Crystal	Space group	System	Functional	Remark	Defect formation energy [eV]
intermetallic TaCu$_4$Zn$_5$	P4/mmm, #123	neutral $\mathrm{Cu_{Ta}}$, 40-atom supercell, elemental reference states	PBEsol	-	0.64
ordered ScTa$_{0.5}$Nb$_{0.5}$O$_4$	C2, #5	neutral $\mathrm{Va_{O}}$ (site 2 of 4), 24-atom supercell, elemental reference states	r2SCAN	-	6.02
intermetallic ScCoZn	P31m, #157	neutral $\mathrm{Va_{Sc}}$, 27-atom supercell, elemental reference states	r2SCAN	doubtful	0.94
Cd$_7$S$_2$Se$_6$Sn	P1, #1	neutral $\mathrm{Va_{Cd}}$ (site 5 of 7), 32-atom supercell, elemental reference states	vdW-DF2	doubtful: it includes the strain energy of another functional's geometry	0.84
AlGa$_2$NP$_2$	Cm, #8	neutral $\mathrm{Va_{P}}$ (site 3 of 4), 36-atom supercell, elemental reference states	SG4	doubtful: it includes the strain energy of another functional's geometry	0.93
intermetallic Mo$_7$Ag	P4/mmm, #123	neutral $\mathrm{B_{i}}$, silver-rich, 32 atoms/cell	r²SCAN+SOC	doubtful: it includes the strain energy of another functional's geometry	0.88
intermetallic RhCu$_5$	R32, #155	neutral $\mathrm{Va_{Cu}}$ (next to 9 Cu and 3 Rh), copper-rich, 24 atoms/cell	HSE06	doubtful: it includes the strain energy of another functional's geometry	1.26
Heusler AlCo$_2$Nb	-	neutral $\mathrm{H_{i}}$, 32-atom supercell, elemental reference states	r2SCAN	-	0.39
calcium palladium silver arsenide Ca$_2$Pd$_3$AgAs$_4$	P$\bar{4}$m2, #115	neutral $\mathrm{As_{Ca}}$, 40-atom supercell, elemental reference states	r2SCAN	-	4.03
manganese rhodium selenide Mn$_2$RhSe$_4$	P1, #1	neutral $\mathrm{Va_{Se}}$ (next to 4 Mn and 1 Rh), 35-atom supercell, elemental reference states	PET-OMat-S (machine-learned potential)	-	1.66
magnesium yttrium nitride MgY$_3$N	Pm$\bar{3}$m, #221	neutral $\mathrm{Mg_{Y}}$, 40-atom supercell, elemental reference states	vdW-DF3-opt2	doubtful: it includes the strain energy of another functional's geometry	1.01
intermetallic MgPt$_6$Sn	P4/mmm, #123	neutral $\mathrm{Mg_{Sn}}$, 32-atom supercell, elemental reference states	MS0	doubtful: it includes the strain energy of another functional's geometry	-0.60
intermetallic LaIr$_3$Zn$_2$	P6/mmm, #191	neutral $\mathrm{B_{i}}$, 36-atom supercell, elemental reference states	vdW-DF-C09	doubtful: it includes the strain energy of another functional's geometry	-0.29
calcium copper gallium silicide Ca$_2$Cu$_4$GaSi$_3$	P$\bar{4}$m2, #115	neutral $\mathrm{Va_{Ca}}$, 30-atom supercell, elemental reference states	PBEsol	-	3.79
silver tin selenide Ag$_2$SnSe$_3$	Fdd2, #43	neutral $\mathrm{Va_{Ag}}$ (site 2 of 3), 24-atom supercell, elemental reference states	BLYP+D3(BJ)	doubtful: it includes the strain energy of another functional's geometry	-0.03
AsAu$_4$Ge$_3$Sr$_2$	P$\bar{4}$m2, #115	neutral $\mathrm{Va_{Au}}$ (site 1 of 3), 30-atom supercell, elemental reference states	r2SCAN	-	0.92